amorphous Al₂O₃ on the (-201) surface of β-Ga₂O₃, O atom (bonded to 3 Al at 1.75 to 1.87 Å; 3.0 Å from the defect's centre; 3.4 Å into the amorphous Al2O3 from the interface) at an O vacancy (charge +2; 5.4 Å into the amorphous Al2O3 from the interface) in a stack by PBEsol ΔSCF on HSE06 geometries (remark: atoms' shifts narrowly missed their lab check; one small model of the interface; the glass has partly ordered; includes a wider rearrangement of the stack; atoms move off their sites; includes this model's interface dipole) -> core-level O 1s binding-energy shift (relative to the mean line inside the β-Ga2O3 without the defect) 0.94 eV, initial-state part of the O 1s shift (relative to the mean line inside the β-Ga2O3 without the defect) -0.15 eV, final-state (screening) part of the O 1s shift (relative to the mean line inside the β-Ga2O3 without the defect) 1.09 eV
indium zinc oxide (amorphous, 1 In per 3 Zn), Zn atom (bonded to 4 O at 1.91 to 2.06 Å), pristine structure from quench run 3 by r2SCAN meta-GGA (remark: such values missed their lab check; a learned potential made the glass) -> ⁶⁷Zn NQCC (C_Q) 18.7 MHz, quadrupolar asymmetry 0.21
pre-reaction complex of the gas-phase insertion NbI₅ + SiCl₂ → Nb(SiCl₂I)I₄, spin singlet by PBE0-D3(BJ)//ωB97X-D3(BJ) (remark: not checked against measurements) -> ΔH_298 with respect to the isolated reactants -61.7 kJ/mol
HF* + * → F* + H* on Si-terminated NbSi₂(10-12), with * a surface site by rev-vdW-DF2 (remark: not checked against measurements) -> ΔE of reaction with adsorbates at infinite separation -1.50 eV
S vacancy in the near-interface region of amorphous SiO₂ on a single MoS₂ layer, 1.5 Å from interface 2 on the monolayer MoS₂ side, 3-fold Mo-coordinated site by HSE06+D3(BJ) (remark: one site in one model) -> total spin magnetization in charge state -2 2 μB, nearest Mo–Mo spacing across the vacancy for q = -2 3.15 Å, peak single-atom spin from Hirshfeld population analysis, on Mo, in the -2 charge state 0.68 μB
Ge-substituted ZnO (P63mc, Zn-site dopant fraction 2.08%, dopant density 8.8×10²⁰ cm⁻³), periodic dopants in the neutral charge state, lattice vectors of the r2SCAN-relaxed undoped host, spin-orbit effects omitted by HSE06 on r²SCAN geometries (remark: not checked against measurements; the Fermi level is uncertain) -> EF − E_CBM 1.512 eV
CdTe [F-43m], intrinsic stacking fault on (111), under 3% tensile strain along the plane's normal, counting the work against that constant stress by LDA on r²SCAN geometries -> −eΔφ across the fault, going toward the cation face (φ = electrostatic potential) -0.002 eV
gas-phase dissociation AlCl3(NMe3)⁻ (in loosely held pieces) → AlCl2(NMe3) + Cl⁻ by ωB97M-V//ωB97X-D3(BJ) (remark: not checked against measurements) -> 0 K dissociation energy 2.18 eV